Simulation summary

Within r²SCAN+rVV10, the lead hafnium titanium oxide Pb2HfTiO6 (space group P4/mmm) is found to have a computed bandgap of 2.7 eV.